Calculated properties

Measurements on Ni (Fm-3m) find a saturation moment per atom of 0.6 μB (bulk value). When Ni (Fm-3m) is calculated with r2SCAN, the net magnetic moment is 0.69 μB/atom. In experiments on Si0.5Ge0.5 (alloy, amorphous), the optical gap is 1.45 eV (film, hydrogenated a-Si,Ge:H, about 50 at.% Ge, glow discharge, Tauc plot). We ran r²SCAN0 on SiGe (P3m1, No. 156) (+1.5% (0001) biaxial strain, out-of-plane dimension fixed) and found that its computed band gap is 1.89 eV.